sodium thallium cerium fluoride (NaTlCeF6) in #163 | DFT-r2SCAN | EFG Vzz (Ce) 11.3 ×10²¹ V/m² | Ce-site field-gradient asymmetry parameter 0.00 | EFG Vzz (F) 2.40 ×10²¹ V/m² | F-site field-gradient asymmetry parameter 0.39
Br5ITl6 in #12 | r²SCAN+rVV10 | EFG Vzz (I) -1.36 ×10²¹ V/m² | I-site field-gradient asymmetry parameter 0.33 | absolute value of the nuclear quadrupole coupling constant of iodine 22.7 MHz | frequency of the uppermost I NQR line 6.66 MHz
Gd2GeO5 in P21/c | DFT-r2SCAN | EFG Vzz (Ge) 8.78 ×10²¹ V/m² | Ge-site field-gradient asymmetry parameter 0.74 | absolute value of the nuclear quadrupole coupling constant of germanium 41.6 MHz | frequency of the uppermost Ge NQR line 6.62 MHz
NbPd2Zn3 in P4/mmm | DFT-r2SCAN | EFG Vzz (Nb) 6.92 ×10²¹ V/m² | Nb-site field-gradient asymmetry parameter 0.00 | absolute value of the nuclear quadrupole coupling constant of niobium 53.5 MHz | frequency of the uppermost Nb NQR line 8.92 MHz | EFG Vzz (Pd) 2.98 ×10²¹ V/m² | Pd-site field-gradient asymmetry parameter 0.00
lanthanum palladium boride (La3Pd7B2) in #166 | DFT-r2SCAN | EFG Vzz (B) -0.19 ×10²¹ V/m² | B-site field-gradient asymmetry parameter 0.00 | absolute value of the nuclear quadrupole coupling constant of boron 0.182 MHz | frequency of the uppermost B NQR line 0.091 MHz
CoLi2O6Si2 in #43 | r²SCAN+U | EFG Vzz (Li) -0.154 ×10²¹ V/m² | Li-site field-gradient asymmetry parameter 0.24 | absolute value of the nuclear quadrupole coupling constant of lithium 0.148 MHz | frequency of the uppermost Li NQR line 0.075 MHz | EFG Vzz (Co) -1.51 ×10²¹ V/m² | Co-site field-gradient asymmetry parameter 0.01
Sc6Ag3Zn intermetallic in #11 | DFT-r2SCAN | EFG Vzz (Zn) 2.61 ×10²¹ V/m² | Zn-site field-gradient asymmetry parameter 0.55 | absolute value of the nuclear quadrupole coupling constant of zinc 7.71 MHz | frequency of the uppermost Zn NQR line 2.20 MHz
CoNOPa in #123 | DFT-r2SCAN | EFG Vzz (Co) -2.90 ×10²¹ V/m² | Co-site field-gradient asymmetry parameter 0.00 | absolute value of the nuclear quadrupole coupling constant of cobalt 29.4 MHz | frequency of the uppermost Co NQR line 6.31 MHz | EFG Vzz (O) -5.18 ×10²¹ V/m² | O-site field-gradient asymmetry parameter 0.03
lanthanum yttrium telluride (La4YTe5) in #139 | r²SCAN+rVV10 | EFG Vzz (Y) -4.19 ×10²¹ V/m² | Y-site field-gradient asymmetry parameter 0.00
thallium zinc molybdenum fluoride (TlZnMoF6) in #74 | r²SCAN+U | EFG Vzz (Tl) -12.2 ×10²¹ V/m² | Tl-site field-gradient asymmetry parameter 0.25 | EFG Vzz (Zn) -3.66 ×10²¹ V/m² | Zn-site field-gradient asymmetry parameter 0.18 | absolute value of the nuclear quadrupole coupling constant of zinc 10.8 MHz | frequency of the uppermost Zn NQR line 3.21 MHz
Hg2InSe in C2/m | r²SCAN+rVV10 | EFG Vzz (In) -15.2 ×10²¹ V/m² | In-site field-gradient asymmetry parameter 0.51 | absolute value of the nuclear quadrupole coupling constant of indium 284 MHz | frequency of the uppermost In NQR line 46.3 MHz | EFG Vzz (Se) -3.67 ×10²¹ V/m² | Se-site field-gradient asymmetry parameter 0.25
Co3InSnS2 in R-3m | DFT-r2SCAN | EFG Vzz (Co) 3.31 ×10²¹ V/m² | Co-site field-gradient asymmetry parameter 0.32 | absolute value of the nuclear quadrupole coupling constant of cobalt 33.6 MHz | frequency of the uppermost Co NQR line 7.12 MHz | EFG Vzz (In) -27.1 ×10²¹ V/m² | In-site field-gradient asymmetry parameter 0.00
barium bismuth niobium oxide (BaBiNbO6) in #163 | DFT-r2SCAN | EFG Vzz (O) 7.16 ×10²¹ V/m² | O-site field-gradient asymmetry parameter 0.29 | absolute value of the nuclear quadrupole coupling constant of oxygen 4.43 MHz | frequency of the uppermost O NQR line 1.31 MHz
Hf2Co4Ga3 in C2/m | DFT-r2SCAN | EFG Vzz (Hf) 14.1 ×10²¹ V/m² | Hf-site field-gradient asymmetry parameter 0.26 | absolute value of the nuclear quadrupole coupling constant of hafnium 1152 MHz | frequency of the uppermost Hf NQR line 245 MHz
potassium thallium silver chloride (KTl2AgCl4) in #74 | r²SCAN+rVV10 | EFG Vzz (K) -1.29 ×10²¹ V/m² | K-site field-gradient asymmetry parameter 0.77 | absolute value of the nuclear quadrupole coupling constant of potassium 1.88 MHz | frequency of the uppermost K NQR line 1.03 MHz | EFG Vzz (Ag) 2.49 ×10²¹ V/m² | Ag-site field-gradient asymmetry parameter 0.74
CaAu4Zn6 intermetallic in #187 | DFT-r2SCAN | EFG Vzz (Ca) -1.32 ×10²¹ V/m² | Ca-site field-gradient asymmetry parameter 0.00 | absolute value of the nuclear quadrupole coupling constant of calcium 1.30 MHz | frequency of the uppermost Ca NQR line 0.279 MHz
Cr3NiRh4 intermetallic in #139 | DFT-r2SCAN | EFG Vzz (Ni) -0.87 ×10²¹ V/m² | Ni-site field-gradient asymmetry parameter 0.00 | absolute value of the nuclear quadrupole coupling constant of nickel 3.42 MHz | frequency of the uppermost Ni NQR line 1.71 MHz | EFG Vzz (Rh) 2.63 ×10²¹ V/m² | Rh-site field-gradient asymmetry parameter 0.78
ErP2Se6Tl in #4 | r²SCAN+rVV10 | EFG Vzz (Tl) 4.87 ×10²¹ V/m² | Tl-site field-gradient asymmetry parameter 0.20
rubidium scandium bismuth sulfide (Rb2Sc2Bi2S) in #139 | r²SCAN+rVV10 | EFG Vzz (Rb) -1.46 ×10²¹ V/m² | Rb-site field-gradient asymmetry parameter 0.00 | absolute value of the nuclear quadrupole coupling constant of rubidium 4.71 MHz | frequency of the uppermost Rb NQR line 2.35 MHz | EFG Vzz (Sc) -3.95 ×10²¹ V/m² | Sc-site field-gradient asymmetry parameter 0.79
ordered BaIn0.25Ga0.75 in #25 | DFT-r2SCAN | EFG Vzz (In) -4.91 ×10²¹ V/m² | In-site field-gradient asymmetry parameter 0.06 | absolute value of the nuclear quadrupole coupling constant of indium 91.7 MHz | frequency of the uppermost In NQR line 15.3 MHz
Cl6Ge2Mn in #12 | r²SCAN+U+rVV10 | EFG Vzz (Mn) -4.54 ×10²¹ V/m² | Mn-site field-gradient asymmetry parameter 0.26 | absolute value of the nuclear quadrupole coupling constant of manganese 36.2 MHz | frequency of the uppermost Mn NQR line 10.7 MHz | EFG Vzz (Ge) -3.65 ×10²¹ V/m² | Ge-site field-gradient asymmetry parameter 0.91
calcium iron rhodium oxide (Ca3FeRhO6) in #167 | r²SCAN+U | EFG Vzz (Rh) 2.55 ×10²¹ V/m² | Rh-site field-gradient asymmetry parameter 0.00 | EFG Vzz (O) 5.79 ×10²¹ V/m² | O-site field-gradient asymmetry parameter 0.77 | absolute value of the nuclear quadrupole coupling constant of oxygen 3.58 MHz | frequency of the uppermost O NQR line 0.985 MHz
cesium tin fluoride (Cs3SnF7) in #127 | DFT-r2SCAN | EFG Vzz (Sn) 1.70 ×10²¹ V/m² | Sn-site field-gradient asymmetry parameter 0.37
BaCo4Sn12 intermetallic in #204 | DFT-r2SCAN | EFG Vzz (Ba) 0.03 ×10²¹ V/m² | EFG Vzz (Co) 5.85 ×10²¹ V/m² | Co-site field-gradient asymmetry parameter 0.17 | absolute value of the nuclear quadrupole coupling constant of cobalt 59.4 MHz | frequency of the uppermost Co NQR line 12.7 MHz | EFG Vzz (Sn) -19.9 ×10²¹ V/m²